DFT (PBEsol) run on AsGa, Na_{i} center, in the q = +1 charge state finished: interatomic separation r(Na-Ga) for the 4 Ga atoms closest to Na = 2.65 angstrom, Na–Ga bond-stretching force constant (4 nearest Ga neighbours) = 2.9 eV/Å², interatomic separation r(Na-As) for the 6 As atoms closest to Na = 2.86 angstrom, Na–As bond-stretching force constant (6 nearest As neighbours) = 1.5 eV/Å²